Formula; Symmetry; Functional; Remark; Formation energy from the elements [eV atom⁻¹]; experimental value
ScGaSi2O7; #5; LDA; doubtful: it includes the strain energy of another functional's geometry; -3.12; -
ScGaAs2; #166; GGA-PBEsol; -; -0.54; -
matlockite-type bismuth oxide iodide; -; MACE-MPA-0+D3(BJ) (machine-learned potential); -; -1.32; -
Ni2WSb; Fm-3m; PET-OMat-S (machine-learned potential); -; 0.40; -
Pb2Mg2SeTe3; Pmmm; MACE-MPA-0 (machine-learned potential); -; -0.62; -
TaWTe4; #187; SCAN; doubtful: it includes the strain energy of another functional's geometry; -0.14; -
PbGe3S4; #6; rev-vdW-DF2; -; -0.44; -
Li8SiGeO8; #38; r²SCAN; doubtful: it includes the strain energy of another functional's geometry; -2.30; -
Al2CoCu; #123; GGA-PBEsol; -; -0.42; -
Pb2TiSnO6; #25; GGA-PBE; -; -1.82; -
CuSe; P4/nmm; r2SCAN+rVV10; -; -0.13; CuSe (P63/mmc): formation enthalpy = -39.5 kJ/mol (298 K)
Pr2V3Cu9P7; #6; GGA-PBE; -; -0.49; -
TaNbP2; #8; GGA-PBE; -; -0.98; -
zirconium diselenide; #225; LAK; doubtful: it includes the strain energy of another functional's geometry; -1.10; -
GaB3N2As2; #160; GGA-PBEsol; -; -0.15; -
zinc germanium nitride; #187; PBE+D3(BJ); -; 0.66; -
TiAlC2; #123; GGA-PBEsol; -; -0.10; -
In3Ga2AsSb4; R3m; PET-OMAD-S (machine-learned potential); -; -0.10; -
A15 Ta3Si; -; r²SCAN; -; -0.29; Ta3Si (P42/n): formation enthalpy = -36.9 kcal/mol (298 K)
Ti4CN3; Cmmm; PET-MAD-S 1.6 (machine-learned potential); -; -1.79; -
Si4C3Ge; #156; rev-vdW-DF2; -; 0.03; -
NbTi3O8; Cm; GGA-PBEsol; -; -2.99; -
PtNiGe; #6; GGA-PBEsol; -; -0.37; -
WRh3; #194; PET-OMat-S (machine-learned potential); -; -0.30; -